First-principles data

GaSeCl (Pmn2₁, no. 31) was studied in r2SCAN+rVV10, where its Cl 3p-band center vs. VBM (occupied states) equals -1.63 eV.